Within rev-vdW-DF2, Ru(CO)₅ on Ru(0001) (remark: this method missed its lab check; a ligand is bound by another atom than usual; some starts fell apart, so it may be short-lived) is found to have an adsorption energy (negative if bound) of -4.55 eV and a formation energy (against Ru(s), CH4(g), H2O(g) and H2(g)) of 5.79 eV.
substitutional nitrogen (N_O) near the interface in an amorphous Al₂O₃-on-InGa₃Zn₂O₈ stack, both layers amorphous (6.3 Å into the amorphous InGa3Zn2O8 from interface 1, at a site bonded to 1 Ga + 2 In + 1 Zn) was studied in HSE06 (remark: one site in one model), where its net spin moment (charge state +5) equals 0.00 μB, its length of the N atom's shortest bond, to O (charge state +5) equals 1.214 Å and its intrinsic atomic orbital (IAO) charge of the N atom (charge state +5) equals 0.38 e.
A C atom (bonded to 3 H and O) of intact adsorbed MeOH on aminated monoclinic HfO₂(001) (bridging NH₂: 3.8 nm⁻², bridging OH: 3.8 nm⁻²) (coverage 0.95 per nm²) was studied in r2SCAN ΔSCF on r2SCAN+rVV10 geometries (remark: not checked against measurements; the surface is metastable, as it has a lower form), where its core-level C 1s binding-energy shift (relative to C bonded to 3 H and O in gaseous MeOH) equals -0.69 eV, its initial-state part of the C 1s shift (relative to C bonded to 3 H and O in gaseous MeOH) equals 0.72 eV and its final-state (screening) part of the C 1s shift (relative to C bonded to 3 H and O in gaseous MeOH) equals -1.41 eV.
Within TASK, H interstitial close to the Ge(001)/HfO₂ interface (5.3 Å into the Ge from interface 2, the lower (001) face of Ge against HfO2, bonded to 2 Ge at charge +1, bonded to 1 Ge at charge -1) (remark: one site in one model; its depth differs with its charge; the same calculation in HSE06 missed its lab check) is found to have a transition level above valence band of Ge (+1/-1) of 0.56 eV.
Within r2SCAN+rVV10//rev-vdW-DF2, cyclo[CCH2CH2CHCHCH2CHCH] adsorbed on Rh(100) (remark: the same calculation in rev-vdW-DF2 missed its lab check) is found to have a formation energy (against CH4(g) and H2(g)) of 6.48 eV.
The reaction O-H* + Sn(NMe2)4 → O-Sn(NMe2)3* + HNMe2 (first ligand exchange) on hydroxylated anatase TiO₂(001) with 4.7 terminal OH/nm² (1.28 nm² cell) was studied in HSE06-D3(BJ)//r2SCAN+rVV10 (remark: r2SCAN+rVV10 missed its lab check on barriers; a barrierless path may exist; a higher saddle may lie on the way; other bonds change too; the saddle covers only a later part of the step; the saddle covers only part of the step), where its reverse barrier (from the adsorbed products) equals 0.50 eV.
Within RPBE//rev-vdW-DF2, the reaction N2H4* → NH2NH* + H* on Ir(111) precovered with 2.5 Me-amd per nm² (1.61 nm² cell, Me-amd: N,N'-dimethylacetamidinate) (remark: any barrier to entering the layer is left out) is found to have an energy of the transition state relative to the gas-phase reactant of 0.51 eV.
Within HSE06, N_O with added H near the a-SiO₂/a-InGaZnO₄ interface (6.5 Å into the amorphous InGaZnO4 from interface 1) (remark: one site in one model; includes a wider rearrangement of the stack; an unsure charge correction; the passivant doesn't stay bonded at the defect; not checked against measurements) is found to have a binding energy (positive if bound) relative to a free H atom (charge +5 before and after) of 3.93 eV, a binding energy (positive if bound) relative to a free H atom (charge +4 before and after) of 2.46 eV, a binding energy (positive if bound) relative to a free H atom (charge +3 before and after) of 3.17 eV, a binding energy (positive if bound) relative to a free H atom (Fermi level at the VBM of amorphous InGaZnO4) of 5.87 eV and a binding energy (positive if bound) relative to a free H atom (Fermi level at mid-gap of amorphous InGaZnO4) of 4.55 eV.
Si on C's site next to Ti on Si's site in 4H-SiC (P63mc) (4H polytype, charge -1, spin 1/2, on the quasi-cubic site of C and the quasi-cubic site of Si, about Cs symmetry, nucleus: Ti with 4 C at 1.98 to 2.36 Å and 3 Si at 2.35 to 2.64 Å, part of the defect and with the most spin) was studied in DD-PBE0 on HSE06 geometries (remark: transition-metal guests' couplings missed their lab check; much of the isotropic part may be the PAW potential's error; the orbital term is left out, and may be large), where its isotropic ⁴⁷Ti hyperfine coupling a equals 18.4 MHz.
Al on Hf's site next to interstitial H in HfZrO4 (Pc) (polar orthorhombic phase, Hf and Zr in alternate (001) planes, charge +1, spin 1/2, about C1 symmetry, nucleus: Zr with 7 O at 2.04 to 2.29 Å, 2.28 Å from the atom with the most spin) was studied in HSE06 (remark: a lower, rearranged state exists), where its quadrupole coupling eQVzz/h of ⁹¹Zr equals -35.7 MHz, its field-gradient asymmetry η equals 0.26, its net spin on the atom (in its Voronoi cell) equals -0.009 electrons, its net s spin on the atom (in its PAW sphere) equals -0.002 electrons and its net d spin on the atom (in its PAW sphere) equals -0.006 electrons.
Within ωB97M-V//ωB97X-D3(BJ), the gas-phase protolysis Ti(OH)3F + H2O → Ti(OH)4 + HF (remark: this method missed its lab check on transition metals' reaction enthalpies) is found to have a reaction enthalpy at 298 K of 52.5 kJ/mol, a Gibbs energy of reaction at 100 °C and 1 bar of 55.0 kJ/mol, a Gibbs energy of reaction at 200 °C and 1 bar of 55.5 kJ/mol, a Gibbs energy of reaction at 300 °C and 1 bar of 55.7 kJ/mol and a Gibbs energy of reaction at 400 °C and 1 bar of 55.8 kJ/mol.
the gas-phase ligand-exchange reaction TiHI₃ + BH₃ → TiH₂I₂ + BH₂I was studied in collision-limit rate theory on ωB97M-V//ωB97X-D3(BJ) (remark: not checked against measurements; no saddle was found, and the real rate may be far lower; the pair may be trapped as a complex), where its log10 of an upper bound on the rate constant in cm³ molecule⁻¹ s⁻¹ (100 °C, high-pressure limit) equals -23.1, its log10 of an upper bound on the rate constant in cm³ molecule⁻¹ s⁻¹ (200 °C, high-pressure limit) equals -19.8, its log10 of an upper bound on the rate constant in cm³ molecule⁻¹ s⁻¹ (300 °C, high-pressure limit) equals -17.6 and its log10 of an upper bound on the rate constant in cm³ molecule⁻¹ s⁻¹ (400 °C, high-pressure limit) equals -16.1.
Within r2SCAN+rVV10, a 1T-PtSe₂-monolayer-supported Fe5 cluster (unreacted with the surface) (remark: this method missed its lab check; rests on an intact structure that is metastable against reacting with the surface; the flat form isn't level) is found to have an energy of the heaped or upright form less the flat-lying form of -0.27 eV.
Within r2SCAN with HSE06 band edges, Li on Dy's site in Dy2O3 (Ia-3) (on the 8a site with 6 O neighbours at a mean 2.28 Å, in the growth that favours it most, with chemical potentials relative to the elements of -2.46 eV for Li and -7.83 eV for Dy) (remark: the guest's 4f shell is frozen; not checked against measurements) is found to have a formation energy with Fermi level at valence band top (charge +3) of 2.27 eV, a formation energy with Fermi level at valence band top (charge +2) of 2.08 eV, a formation energy with Fermi level at valence band top (charge +1) of 3.01 eV, a formation energy with Fermi level at valence band top (charge -2) of 6.57 eV and a formation energy with Fermi level in mid gap of 1.11 eV.
the first TS of acid hydrolysis of the Si–N bond of SiF₃–N(CH₃)₂ (SiCN cluster model) with H₃O⁺ in aqueous solution (3 further explicit waters, etchant at 1 mol/L, associative path; at this point: Si-O forms and H transfer) was studied in ωB97M-V/SMD//B3LYP-D4, where its Si-N Wiberg bond order (bond to the leaving group) equals 0.62, its intrinsic atomic orbital charge on the central Si equals 2.12 e, its intrinsic atomic orbital charge on the leaving N equals -0.56 e and its Si-O Wiberg bond order (forming bond) equals 0.04.
Within harmonic transition-state theory on optB88-vdW//rev-vdW-DF2, the reaction AlH(dmap)* → AlH* + dmap* on Al/Cu-terminated η2-CuAl(001) (axes b < c < a) (dmap: 1-dimethylamino-2-propoxide) (remark: the same calculation in rev-vdW-DF2 missed its lab check on barriers) is found to have a log10 of the forward rate constant in s⁻¹ (200 °C) of 0.9, a log10 of the forward rate constant in s⁻¹ (300 °C) of 3.0, a log10 of the forward rate constant in s⁻¹ (400 °C) of 4.5 and a log10 of the backward rate constant in s⁻¹ (300 °C, per site at unit coverages) of 5.5.
The band of the C-C stretch of CH3 bonded to C (mixed with the N-C stretch of CH2 bonded to C and N; the lower in wavenumber of 2 such; one mode per cell) at the reacting site after the step O-H* + Hf(NEtMe)4 → O-Hf(NEtMe)3* + HNEtMe on Si(100)-(2×1), with one OH and one H on each dimer, and every OH on the same side of the row (1.2 nm² cell) was studied in PBEsol (remark: not checked against measurements; the product may have lower forms), where its infrared intensity (per cell, field normal to the surface) equals 0.0 km/mol.
Within DD-PBE0 on HSE06 geometries, the Mg–Cd complex (Mg_Ga–Cd_Ga) in wurtzite gallium(III) nitride (P6₃mc, No. 186) (charge 0, spin 1, about Cs symmetry, nucleus: Cd with 4 N at 2.12 to 2.21 Å, part of the defect, 2.21 Å from the atom with the most spin) is found to have a net spin on the atom (in its Voronoi cell) of 0.080 electrons.
An O atom (bonded to 3 In; to 4 In without the defect; 3.88 Å from the defect) at interstitial H (charge -1; as a hydroxyl; nearest metals In at 2.6 Å, Ga at 2.6 Å, In at 2.6 Å, In at 2.6 Å and Ga at 2.9 Å) in a-InGaZnO (In:Ga:Zn = 3:2:1) was studied in LAK on r2SCAN geometries (remark: such values missed their lab check; a learned potential made the glass; it may ionize in a larger cell; metals trap two of the electrons, and in HSE06 such forms are almost never as stable as charge +1), where its quadrupole coupling C_Q of ¹⁷O equals 3.38 MHz.
Within ωB97M-V//ωB97X-D3(BJ), the reactant complex of the gas-phase ligand exchange Nb(CH3)F4 + Al(CH3)3 → Nb(CH3)2F3 + Al(CH3)2F (singlet) (remark: not checked against measurements) is found to have an enthalpy at 298 K relative to the separated reactants of -45.0 kJ/mol.
Within rev-vdW-DF2//r2SCAN+rVV10, the removal of one surface atom as H2O(g) on initially bare rutile GeO₂(110) surface at HBr coverage of 1.9 nm⁻² (1.07 nm² cell) (remark: not checked against measurements; an upper bound; sensitive to the slab's thickness) is found to have a removal energy (at the easiest site found, with any ligands taken from the surface) of 3.87 eV.
Within rev-vdW-DF2, CH₃ on Al/Co-terminated CoAl(110) with 3.3 preadsorbed CH₂CHCH₂ per nm² (0.91 nm² cell) is found to have a net Bader charge on the adsorbate of -0.60 e, a work function change on adsorption of -0.18 eV and a highest harmonic wavenumber of the adsorbate of 2875 cm-1.
Within r2SCAN+rVV10 on rev-vdW-DF2 geometries, an ordered monolayer of the thiol C11H24OS (R-SH → RS* + ½ H2, R = 11-hydroxyundecyl) on (111) face of bare nickel (remark: not checked against measurements; a small difference, which magnifies errors) is found to have a reaction energy per added molecule (on going from 3.85 to 4.81 per nm², negative if favourable) of -2.5 eV and a reaction energy per added molecule (on going from 4.81 to 5.50 per nm², negative if favourable) of -3.0 eV.
A C atom (bonded to 3 H and Ga, and to Al of the surface; C-Ga 2.00 Å, C-surface Al 2.13 Å) of intact adsorbed GaMe3 on (0001) surface of AlN with three fluorine atoms for every four outermost aluminum atoms (coverage 1.00 per nm²) was studied in r2SCAN ΔSCF on r2SCAN+rVV10 geometries (remark: not checked against measurements; the slab has an unscreened polarization field; at best metastable, as a reacted form is lower; a bond of the surface opens), where its core-level C 1s binding-energy shift (relative to C bonded to 3 H and Ga in gaseous GaMe3) equals 0.66 eV, its initial-state part of the C 1s shift (relative to C bonded to 3 H and Ga in gaseous GaMe3) equals 2.08 eV and its final-state (screening) part of the C 1s shift (relative to C bonded to 3 H and Ga in gaseous GaMe3) equals -1.42 eV.